{"compound": "iridium adatom on Si-terminated IrSi(011) (lattice axes b < a < c) bearing 5.1 preadsorbed F atoms per square nanometre", "system": "1.57 nm² cell", "method": "rev-vdW-DF2", "remark": "the surface itself rearranges", "shortest adsorbate-to-substrate Ir–Si bond distance [Å]": 2.29, "nearest-neighbor distance from adsorbate Ir to surface Ir [Å]": 2.52}